crystal	symmetry	method	result
GdTbAg2Se4	Cmm2	r2SCAN	net moment μ_net not counting the terbium 4f electrons 0.00 μB per formula unit
CeTbSe2S	Cmcm, No. 63	r²SCAN+rVV10	net moment μ_net not counting the terbium 4f electrons 1 μB per formula unit; magnetization excluding the Tb 4f moments 0.090 T